Simulation summary

crystal  space group  functional  result
GaSb4As5  Cm, no. 8  PET-MAD-S 1.6 (machine-learned potential)  lowest q = 0 optical phonon frequency ν_opt (minus sign if imaginary) 21.15 cm^-1
BaSrCd2O2S2  P3m1  MACE-MPA-0 (machine-learned potential)  formation energy -1.7 eV/atom